Computed values

Hf₃GeC₂ (P6₃/mmc)
functional: DFT-r2SCAN
root-mean-square Fermi velocity: 7.49 10⁵ m/s
plasma frequency along a: 5.15 eV
plasma frequency along b: 5.15 eV
plasma frequency along c: 4.45 eV

CaAg₄Al₈ (I4/mmm)
functional: G0W0 from r2SCAN
lifetime of electrons at 2 eV by G0W0: 13.2 fs
inelastic mean free path of electrons at 2 eV by G0W0: 9.3 nm
inelastic mean free path of electrons at 5 eV by G0W0: 1.3 nm
lifetime of holes at 2 eV by G0W0: 14.5 fs
inelastic mean free path of holes at 2 eV by G0W0: 9.2 nm

Y₁₀In₃Bi₃ (P-62m)
functional: r2SCAN+rVV10
mean ε2 of the transitions between bands from 800 to 2500 nm: 24.9
mean absorption of a small sphere in water from 700 to 1350 nm: 5.3 μm² per μm³
mean absorption of a small sphere in water from 400 to 700 nm: 17.4 μm² per μm³

Ca₃MoO₆ (R-3)
functional: r2SCANh
remark: without LO-TO splitting
highest zone-center phonon frequency: 796 cm⁻¹